Computed values

Crystal; Space group; Case; Theory; Volume [Å³ per atom]
stannite Cu2MnSnSe4; I-42m; -1% biaxial strain in the (001) plane; GGA-PBEsol; 23